DFT results

| Formula | Symmetry | Case | Theory | Remark | Result |
|---|---|---|---|---|---|
| RhAg2Au6 | Immm, #71 | - | r²SCAN | - | average nearest-neighbor distance around Ag (CN = 12) 2.895 Å |
| Y4PoTe3 | Pm-3m, #221 | - | r2SCAN+SOC | doubtful: the cell and its end members may not have kept one structure | mixing enthalpy with respect to Fm-3m YPo and Fm-3m YTe 7.647 meV per atom |
| 6H-BaFeO3 | - | K_Ba (site 2 of 2), 1 in 6 | r2SCAN+rVV10 | - | near-Fermi-level density of states (DOS, window half-width ≈ 0.4 eV) 0.172 states/eV per atom; spin polarisation in the vicinity of the Fermi level -89.76 %; total spin magnetic moment of the cell 21 μB; max. atomic spin moment m_s 3.787 μB |
| Hf2Zr4PtAu3Ni2Al6 | Cm, #8 | - | PBEsol | - | near-Fermi-level density of states (DOS, window half-width ≈ 0.4 eV) 0.513 states/eV per atom; mixing enthalpy with respect to Amm2 HfZr2Pt2NiAl3 and Amm2 HfZr2Au2NiAl3 2.065 meV per atom |
| MgAu14Cu | P4/mmm, #123 | Zn_Au (site 4 of 5), 1 in 28 | vdW-DF2 | - | near-Fermi-level density of states (DOS, window half-width ≈ 0.4 eV) 0.297 states/eV per atom |
| LaSc3O6 | R3, #146 | Sr_La, 1 in 4 | r²SCAN | - | total spin magnetic moment of the cell 1 μB; max. atomic spin moment m_s 0.095 μB |
| La2PdCu3Al4 | P-4m2 | neutral Cu vacancy (4-fold site), 40-atom cell, from the pure elements | PBEsol | - | formation energy E_f 0.8 eV |
| BaMgAgGa | R3m, #160 | Ba_i (q = 0), 32-atom cell | PBEsol | - | near-Fermi-level density of states (DOS, window half-width ≈ 0.4 eV) 0.641 states/eV per atom |
| CuAgP2Se2 | Pmc21 | - | r2SCAN-L | doubtful: it includes the strain energy of another functional's geometry | mixing enthalpy with respect to Pnma CuPSe and Pnma AgPSe 20.11 meV per atom |
| HfZrCS | P-6m2, #187 | C_i (q = 0), 32-atom cell | PBEsol | - | near-Fermi-level density of states (DOS, window half-width ≈ 0.4 eV) 0.252 states/eV per atom |
| Ag5Cu (10-10) surface | P-3m1, #164 | 12.3 Å film | r²SCAN | - | surface energy γ 1.0 J m-2 |
| Ba4SrIn6 | P-6m2, #187 | V_In (q = 0) (10-fold site), 33-atom cell, from the pure elements | r2SCAN+rVV10 | - | formation energy E_f 1.4 eV |
| Tl2MnGeCl6 | R-3, #148 | - | BEEF-vdW | not the ground state | net magnetization 0.5 μB/atom |
| CdZn5S3Se3 | R3, #146 | V_Se (q = 0), 24-atom cell | ωB97X | - | computed maximum bandgap in the neighbourhood of the Fermi energy 6.692 eV; computed E_gap (HOMO-LUMO) 6.692 eV |
| CrAl | P4/nmm | (100) surface, 11.9 Å film | HSE06 | doubtful: it includes the strain energy of another functional's geometry | surface energy γ 2.7 J m-2 |
| wolframite-type MgMoO4 (010) surface | - | 5.7 Å film | HISS | - | electron affinity (EA) 3.4 eV |
| BaAuGe2 (001) surface | Cmcm, #63 | 11.2 Å film | PBEsol | - | surface energy γ 0.8 J m-2 |
| Fe3Ge | Fm-3m, #225 | Cu_Fe (next to 8 Fe), 16.7% Cu | PBEsol+DMFT | - | maximum PM-phase persistent d-shell moment 2.324 μB; largest equal-time local magnetic moment of any d shell 2.598 μB |
| ScAgTe2 (001) surface | P-421m, #113 | 4.6 Å film | r²SCAN | - | computed band gap 1.9 eV |
| Hf3VAl2C2 | P3m1 | - | SG4 | - | near-Fermi-level density of states (DOS, window half-width ≈ 0.2 eV) 0.461 states/eV per atom |
| Cs3K3H4F2 | C2, #5 | - | HSE06 | - | average nearest-neighbor distance around K (CN = 6) 2.894 Å; average nearest-neighbor distance around Cs (CN = 6) 3.071 Å |
| Rb2SbF5 | Cmcm | (001) surface, 6.8 Å film | PBEsol | - | IP 5.5 eV |
| Mg3TiNi4 | P4/mmm, #123 | Cu_Ni (9-fold site), 1 in 16 | r²SCAN | - | a-axis length 2.990 Å; lattice parameter c 12.38 Å; average distance from the impurity site to the 9 nearest atoms 2.655 Å; relative change in volume per atom 0.493 % |
| Hf6RuIn2 | P-62m | neutral Ru-on-Hf antisite (14-fold site), 27-atom cell | TM | - | near-Fermi-level density of states (DOS, window half-width ≈ 0.4 eV) 0.842 states/eV per atom |
| Sn2GeSi2 | C2/m | Al substituting for Ge, 1 in 6 | HSE06 | - | near-Fermi-level density of states (DOS, window half-width ≈ 0.4 eV) 0.096 states/eV per atom |
| Al6PAsSb4 | P1, #1 | Al_P (q = 0), 48-atom cell | HSE06+SOC | - | computed maximum bandgap in the neighbourhood of the Fermi energy 0.780 eV |
| BaAgBi | P-6m2, #187 | - | r²SCAN | - | a-axis length 4.933 Å; lattice parameter c 4.832 Å |
| TaReSi (10-10) surface | P-62m, #189 | 5.9 Å film | r²SCAN | - | WF 4.6 eV |
| Ag2Cu | P3m1, #156 | Pt_Ag (site 6 of 6), 1 in 24 | r²SCAN | - | near-Fermi-level density of states (DOS, window half-width ≈ 0.4 eV) 0.266 states/eV per atom |
| Cd3HgZnS5 | P1, #1 | - | HSE06 | - | computed maximum bandgap in the neighbourhood of the Fermi energy 1.792 eV; computed E_gap (HOMO-LUMO) 1.792 eV |
| Ca2MnO4 | Cmce, #64 | V_O (q = 0) (6-fold site), 28-atom cell | PBEsol+U | not the ground state | total spin magnetic moment of the cell 14 μB; max. atomic spin moment m_s 3.589 μB |
| Cd3ZnS3Te | Pm, #6 | - | PBEsol | - | bulk modulus B 59 GPa |